| Compound | Space group | Case | Theory | Remark | Result | observed |
|---|---|---|---|---|---|---|
| MgBeCd4S6 | Cm, monoclinic | cell parameters taken from MgBeHg4S6 | r2SCAN meta-GGA | - | hole effective mass (harmonic mean over directions) 0.543 m₀ | - |
| CsNbO3 | P4mm, tetragonal | - | r2SCAN meta-GGA | doubtful | hole effective mass (harmonic mean over directions) 1.589 m₀ | - |
| CsNa2TaTeSe3 | Cm, monoclinic | - | HLE17 | - | hole effective mass (harmonic mean over directions) 1.380 m₀ | - |
| BeAg2F4 | I-42m, tetragonal | - | r2SCAN meta-GGA | doubtful | hole effective mass (harmonic mean over directions) 2.230 m₀ | - |
| AgC2N3 | Pnma | - | r2SCAN meta-GGA | - | hole effective mass (harmonic mean over directions) 1.220 m₀ | - |
| C10H6S2 | P-1, triclinic | - | r²SCAN+D3(BJ)+SOC | - | hole effective mass (harmonic mean over directions) 3.794 m₀ | - |
| HgSe | P3221, trigonal | +0.8% axial strain in the [1-100] direction | DFT (PBEsol) | doubtful: two programs disagree under PBEsol | hole effective mass (harmonic mean over directions) 3.080 m₀ | unstrained HgSe (zinc blende, F-43m): hole mass 0.78 m_e |
| monoclinic Gd2O3 | C2/m, monoclinic | - | DFT (PBEsol) | - | hole effective mass (harmonic mean over directions) 1.664 m₀; maximum site-projected spin moment 6.782 μ_B | - |
| Na3AlF6 | I4/mmm | at 20 GPa | r2SCAN meta-GGA | doubtful | hole effective mass (harmonic mean over directions) 4.740 m₀ | - |
| C6H14P4O4Te2 | P-1, triclinic | - | rVV10 | - | hole effective mass (harmonic mean over directions) 1.983 m₀; shear modulus (VRH average) 4.66 GPa; VRH Young's modulus 12.20 GPa; Poisson's ratio νH in the Hill approximation 0.310 | - |
| Sr2Y2O2S3 | C2/m, monoclinic | cell parameters taken from Sr2Bi2O2S3 | r2SCAN meta-GGA | doubtful | hole effective mass (harmonic mean over directions) 0.697 m₀ | - |
| ordered CdSe0.5Te0.5 | P-4m2, tetragonal | +3% axial strain in the [100] direction | DFT (PBEsol) | - | hole effective mass (harmonic mean over directions) 0.145 m₀; E_strain 3.384 meV/atom; σ (uniaxial, tension positive) 1.225 GPa | - |
| CdAlCl5 | Immm | - | r2SCAN meta-GGA | doubtful | hole effective mass (harmonic mean over directions) 1.909 m₀ | - |
| BaSrZrTiO6 | F-43m, cubic | +1.5% axial strain in the [001] direction | rev-vdW-DF2 | doubtful | hole effective mass (harmonic mean over directions) 1.210 m₀ | - |
| Kr | Fm-3m | at 4 GPa | mTASK | doubtful | hole effective mass (harmonic mean over directions) 1.472 m₀ | - |
| MgZn3S3Te | P3m1 | +2.25% shear strain between [0001] and [1-100] | r2SCAN meta-GGA | - | hole effective mass (harmonic mean over directions) 0.331 m₀; E_strain 0.662 meV/atom; shearing stress 0.464 GPa | - |
| AlGeTe3 | P-31m | - | PBEsol+D3 | doubtful | hole effective mass (harmonic mean over directions) 0.546 m₀ | - |
| C6Cl4Te6Ru2 | C2/m, monoclinic | at 2 gigapascals | DFT-LDA | - | hole effective mass (harmonic mean over directions) 1.007 m₀ | - |
| CdBi2S4 | R-3m, rhombohedral | +1.5% strain along the [1-100] axis, no transverse cell relaxation | HSE06+D3 | doubtful | hole effective mass (harmonic mean over directions) 0.492 m₀ | - |
| Ag2Al2SeS3 | C2/m | - | r2SCAN meta-GGA | - | hole effective mass (harmonic mean over directions) 1.009 m₀ | - |
| Pb3Zn3Se5Te | P3m1, trigonal | - | r2SCAN meta-GGA | - | hole effective mass (harmonic mean over directions) 0.342 m₀ | - |
| C6H10N2O4 | Ibam, orthorhombic | at 2 gigapascals | rVV10 | - | hole effective mass (harmonic mean over directions) 4.074 m₀ | - |
| C30H20 | P-1, triclinic | at 2 gigapascals | rVV10 | doubtful: the cell isn't fully relaxed | hole effective mass (harmonic mean over directions) 5.137 m₀ | - |
| K4Li2AlGaP4 | I222, orthorhombic | biaxially strained by +1.5% in the (001) plane, cell otherwise fixed | DFT (PBEsol) | - | hole effective mass (harmonic mean over directions) 1.595 m₀; E_strain 2.260 meV/atom; direction-averaged in-plane stress σip (positive for tension) 1.110 GPa | - |